DFT results

Task: estimate the DFT-r2SCAN result for double perovskite Sr2MgMoO6 (space group I4/m).
Answer: upper limit of the electrochemical stability window vs. Mg 3.04 V, lower limit of the electrochemical stability window vs. Mg 1.12 V, Mg capacity of the first oxidation step 137 mAh/g, Q_red (first step, Mg uptake) 411 mAh/g and electrochemical window width versus magnesium 1.93 V

Task: estimate the DFT-r2SCAN result for cubic Ra2MgMoO6 (space group Fm-3m).
Answer: upper limit of the electrochemical stability window vs. Mg 2.87 V, lower limit of the electrochemical stability window vs. Mg 1.00 V, Mg capacity of the first oxidation step 40 mAh/g, Q_red (first step, Mg uptake) 241 mAh/g and electrochemical window width versus magnesium 1.87 V